reaction Al(acac)I2* → Al(acac)I* + I* on Al-terminated NiAl(100), acac: acetylacetonate by rev-vdW-DF2 (remark: the barrier may be too low, as DFT didn't follow the whole path) -> TS Al···I distance (bond cleavage) 3.25 angstrom, absolute value of the transition-state imaginary frequency, frozen slab 20 cm^-1, net Bader charge of the adsorbate at the transition state -2.00 e, ΔE_ZPE‡ for the forward reaction 0.01 eV